Calculated properties

formula	symmetry	case	functional	remark	result
C$_6$H$_{15}$Cl$_3$CuN$_2$O	#33	-	rVV10	without LO-TO splitting	top optical phonon 3244 cm⁻¹
Ba$_3$SrGe$_2$O$_6$	#164	lattice fixed to that of Ba$_3$SrSn$_2$O$_6$	EV93	-	calculated smallest direct gap 2.709 eV
Ag$_5$HF$_4$	#166	-	BEEF-vdW	-	density of states within about 0.2 eV of the Fermi level 0.066 states/eV per atom
Fe$_6$Ga$_2$N	#123	ε$_{biax}$ = +1.6% in the (001) plane	HSE06	-	largest spin moment on one atom 2.884 μB
Pd$_2$PTe$_3$	#164	-	MACE-MPA-0 (machine-learned potential)	-	bulk modulus 32 GPa
Sn$_2$Si$_5$C	#156	-	PBEsol	-	energy of formation 0.47 eV per atom
La$_2$Au$_2$CuPt$_3$	#8	ε$_{biax}$ = -1.2% in the (001) plane	r²SCAN	-	volume 20.3 Å³ per atom
Sr2BiI	R-3m	-	PBEsol	doubtful	mean electron mass 0.35 electron masses
Ru6Cu2IrCo6	Cm	-0.8% uniaxial strain along [001]	r²SCAN	not the ground state	density of states within about 0.4 eV of the Fermi level 1.000 states/eV per atom; spin polarisation near the Fermi level -10.00 %; largest spin moment on one atom 2.050 μB; energy relative to the unstrained cell 0.931 meV/atom; uniaxial stress, positive in tension -2.858 GPa
C$_6$Cl$_4$S$_4$	#14	-	rVV10	-	volume 19.5 Å³ per atom
C$_6$H$_5$N$_3$OS	#4	at 2 gigapascals	ωB97X	-	calculated smallest direct gap 8.247 eV
Zr$_3$PtS$_6$Se$_2$	#156	-	vdW-DF-C09	-	hole mass (harmonic mean over directions) 1.748 m_e